Computed values

hexagonal Ru₅Pt [P-6m2, #187], neutral vacant ruthenium site (VRu) (site 3 of 3), 24-atom supercell at +1.5% equibiaxial strain parallel to (0001), Ru-rich growth conditions / DFT-PBE / formation energy 3.12 eV
SiH [P-3m1], sheet, 4 layers / r2SCAN+rVV10 / electron affinity 3.02 eV
monoclinic Ge₃Si₃N₈ [Pm, #6], aluminum substitutional on germanium (AlGe) (site 2 of 3), 1 in every 6 substituted / PBE+D3 (remark: doubtful: it includes the strain energy of another functional's geometry) / substitution energy -1.67 eV
Y2PCl3 [P4/mmm], S substituting for P, 1 in 4 / revPBE / density of states within about 0.4 eV of the Fermi level 0.146 states/eV per atom
rhombohedral InCu₃O₂ [R-3m, #166], (0001) slab, 13.0 Å slab / DFT (r2SCAN) / electron affinity 3.97 eV
rhombohedral InGaAl₂O₆ [R3, #146] / DFT (LDA) / energy of mixing from InAlO3 and GaAlO3 in the R32 structure 2.688 meV/atom
tetragonal Pd₅CdSe [P4/mmm, #123], platinum substitutional on palladium (PtPd) (11-fold site), with 10% platinum / DFT (r2SCAN) / lattice constant a 4.029 Å / lattice constant c 7.112 Å / mean distance from the doped site to its 11 nearest neighbours 2.810 Å / change in volume per atom 0.121 %
δ-Ni₂Si, neutral vacant silicon site (VSi), supercell size: 24 atoms / MS2 / density of states within about 0.4 eV of the Fermi level 0.474 states/eV per atom